Calculated properties

PBEsol on HSE06 geometries gives the N–vacancy complex (NGe–VGe) in diamond-cubic Ge in Fd-3m, no. 227 (at the measured lattice, charge 0, spin 1/2, about Cs symmetry, nucleus: Ge with 3 Ge at 2.47 to 2.55 Å, 3.53 Å from the atom with the most spin, mean of 2 alike) (remark: probably depends on the cell's size; sensitive to the k-mesh) a net spin on the atom (in its Voronoi cell) of 0.041 electrons.
r2SCAN on HSE06 geometries gives a Rh-on-In substitution (RhIn) in cubic In2O3 (charge +1, spin 1/2, on the In site with 6 O at a mean 2.18 Å, about Ci symmetry, nucleus: Rh with 6 O at 1.99 to 2.05 Å, part of the defect and with the most spin) a net spin on the atom (in its Voronoi cell) of 0.686 electrons.